Computed values

compound  system  theory  remark  log10 of the gas-surface reaction rate per available site (s⁻¹) at a reactant partial pressure of 1 Torr and 100 °C  log10 of the gas-surface reaction rate per available site (s⁻¹) at a reactant partial pressure of 1 Torr and 200 °C  log10 of the gas-surface reaction rate per available site (s⁻¹) at a reactant partial pressure of 1 Torr and 300 °C  log10 of the gas-surface reaction rate per available site (s⁻¹) at a reactant partial pressure of 1 Torr and 400 °C  lg(k/s⁻¹) for passage over the barrier from the adsorbed state at 100 °C  lg(k/s⁻¹) for passage over the barrier from the adsorbed state at 200 °C
hydroxylated α-cristobalite SiO$_{2}$(101) (single silanols, 4.9 OH/nm²)  reaction O-H* + SiHMe3 → O-SiMe3* + H2 (first ligand exchange), 1.63 nm² surface cell  transition-state theory on r2SCAN+rVV10  this method missed its lab check on barriers  -14.4  -11.2  -9.0  -7.5  -8.7  -4.4